We ran r2SCAN+rVV10 on SrHgRe2O8 (C2/m, No. 12) and found that its E_form is -1.92 eV atom⁻¹. We ran DFT-r2SCAN on Y2CoSi2 (C2/m, No. 12) and found that its (ρλ)_max (worst transport axis) is 39.6 ×10⁻¹⁶ Ω m² and its spin polarisation of the current is 61 %.